Computed values

Task: estimate the DFT-HSE06 result for near-interfacial V_O in an amorphous SiO2/InGaZnO4 bilayer, both layers amorphous (at a depth of 0.3 Å in amorphous SiO2 from interface 1, with 1 In, 1 Si and 1 Zn nearest neighbors) (remark: one site in one model).
Answer: net spin moment of the cell at charge +2 0.00 μ_B and minimum Zn-In distance across the vacancy (q = +2) 3.34 Å

Task: estimate the DFT-HSE06 result for a Si DB (three C back bonds) with the DB atom replaced by B near the interface of SiO2 on the (0001) and (000-1) faces of 4H-SiC (distance from interface 1 0.8 Å, within 4H-SiC, (0001) Si-face in contact with SiO2) (remark: one site in one model).
Answer: net spin moment of the cell at charge 0 0.00 μ_B, nearest-neighbour distance of the B atom (B–C), q = 0 1.637 Å and intrinsic atomic orbital charge, B atom, q = 0 0.24 e

Task: estimate the DFT-HSE06 result for substitutional N on an O site with added H near the amorphous Al2O3/amorphous InGaZnO4 interface (2.7 Å deep in a-InGaZnO4, measured from interface 2) (remark: one site in one model; its depth differs with its charge).
Answer: net spin moment of the cell at charge +4 2 μ_B and Hirshfeld spin on the main spin-bearing atom, N, q = +4 0.95 μ_B

Q: What does DFT-HSE06 give for a regular Si-Si bond with added N near the interface of nitrided SiO2 on Si(001) (d_int = 1.2 Å (in Si, from interface #1)) (remark: one site in one model)?
A: The net spin moment of the cell at charge 0 is 1 μ_B, the nearest-neighbour distance of the N atom (N–Si), q = 0 is 1.631 Å, the intrinsic atomic orbital charge, N atom, q = 0 is -1.01 e and the Hirshfeld spin on the main spin-bearing atom, N, q = 0 is 0.32 μ_B.

Q: What does DFT-HSE06 give for N on S's site in free-standing monolayer WS2 (2H) under 2% biaxial tension (remark: such sites, shapes and spins missed their lab check)?
A: The total magnetic moment (spin only) in charge state +1 is 0.0 μ_B, the nearest-neighbour N–W distance in charge state +1 is 1.99 Å, the Bader charge of the N atom in charge state +1 is -1.27 e, the total magnetic moment (spin only) in charge state 0 is 1 μ_B, the nearest-neighbour N–W distance in charge state 0 is 2.01 Å and the Bader charge of the N atom in charge state 0 is -1.26 e.

Q: What does DFT-HSE06 give for a Si dangling bond (backed by three Si, a model of the Pb1 centre) with added OH near the interface of Si4O5N2/Si(001) interface (d_int = 1.1 Å (in Si, from interface #2)) (remark: one site in one model)?
A: The net spin moment of the cell at charge 0 is 0.00 μ_B.